Computed values

Compound & Theory & Remark & Site-to-site standard deviation of the +1/-1 thermodynamic transition level [eV] & Site-to-site standard deviation of the +1/-1 thermodynamic transition level, allowing any energy-lowering hop in each charge state [eV] \\
\hline
H_i in a-In-Sc-O (In:Sc = 5:1) & DD-PBE0 & a learned potential made the glass; not checked against measurements; some of its traps are shallow in r2SCAN, and may ionise in a larger cell & 0.25 & 0.28 \\